Simulation summary

HSE06-D3(BJ) on r2SCAN+rVV10 geometries gives one N2 molecule on free-standing monolayer h-BN with a divacancy (chemisorbed) (remark: bonds of the sheet break open; one such state, which may not be the lowest) a calculated occupied–unoccupied gap at the Brillouin-zone centre (70-atom periodic sheet) of 4.47 eV.
HSE06-D3(BJ) on r2SCAN+rVV10 geometries predicts that one Ne atom on free-standing monolayer 1H-WS2 with a vacancy of one W and three of its S neighbours (cut from the upper face) (physisorbed at its equilibrium site on the upper side) (remark: the defect has reconstructed, with an atom moved to another site) has a calculated occupied–unoccupied gap at the Brillouin-zone centre (77-atom periodic sheet) of 1.39 eV.
r2SCAN+rVV10 gives one C atom on free-standing monolayer 1H-MoS2 with one S vacancy in the upper face (at the transition state for passing through) (remark: bonds of the sheet break open; new bonds form within the sheet) a calculated occupied–unoccupied gap at the Brillouin-zone centre (80-atom periodic sheet) of 0.57 eV.
r2SCAN+rVV10 predicts that atomic oxygen (one atom) on free-standing pristine ML 1H-WSe2 (in its deepest potential well) (remark: a lower site may be missing) has a calculated occupied–unoccupied gap at the Brillouin-zone centre (81-atom periodic sheet) of 1.73 eV.
HSE06-D3(BJ) on r2SCAN+rVV10 geometries predicts that one Kr atom on free-standing monolayer h-BN with a 13-atom hole (the three rings about one B) whose 9 rim atoms each carry one H (in its physisorption well) has a calculated occupied–unoccupied gap at the Brillouin-zone centre (92-atom periodic sheet) of 5.67 eV.
r2SCAN+rVV10 gives one B atom on free-standing single-layer 1H-MoS2 bearing one top-face O-for-S substitution (as landed from underneath) (remark: bonds of the sheet break open) a calculated occupied–unoccupied gap at the Brillouin-zone centre (81-atom periodic sheet) of 1.05 eV.
r2SCAN+rVV10 gives free-standing monolayer 1H-WS2 with a vacancy of one W and three of its S neighbours (cut from the upper face) (supercell of the sheet containing 77 atoms) (remark: the defect has reconstructed, with an atom moved to another site) a calculated gap between the filled and empty levels at Γ of 0.99 eV.